Simulation summary

According to DFT (r2SCAN), KSnPS$_{4}$ (space group #14) has a theoretical energy gap of 2.12 eV.

At the DFT (r2SCAN) level, gamma-Nb$_{4}$N$_{3}$ shows a theoretical energy gap of 0.00 eV. Measurements on Nb4N3 (tetragonal, I4/mmm) find a band gap of 0 eV (a metal, no gap).